DFT results

We ran LDA on ordered Ba0.5Sr0.5HfO3 in P4/nbm (remark: doubtful: it includes the strain energy of another functional's geometry) and found that its energy relative to the I-42m order is 0.213 meV/atom.
We ran PBEsol on CaZn3O4 in Fmm2 (I-4 order) and found that its energy relative to the I-42m order is 0.000 meV/atom.
We ran HSE06 on LaBiAl2O6 in P4/nbm (remark: doubtful: it includes the strain energy of another functional's geometry) and found that its energy relative to the I-42m order is 2.783 meV/atom.
We ran r2SCAN on NaAg2PS4 in P-421m (remark: doubtful: it includes the strain energy of another functional's geometry) and found that its energy relative to the I-42m order is 46.38 meV/atom.
When ordered InAs0.75Sb0.25 in Amm2 is calculated with PBEsol, the energy relative to the I-42m order is 7.373 meV/atom.
When CdIn2Se4 in Aem2 is calculated with HSEsol (remark: doubtful: it includes the strain energy of another functional's geometry), the energy relative to the I-42m order is 9.366 meV/atom.
When Cu2ZnSnSe4 in Amm2 is calculated with PET-OMat-S (machine-learned potential), the energy relative to the I-42m order is 27.29 meV/atom.
We ran MACE-MPA-0 (machine-learned potential) on MgZn3O4 in Pmm2 and found that its energy relative to the I-42m order is 1.323 meV/atom.